Computed values

- trigonal BN2Sc (P3m1): LDA computed E_g (direct) 1.994 eV
- orthorhombic MgSb2Si (Pna21): PBEsol mean atomic volume 30 Å^3/atom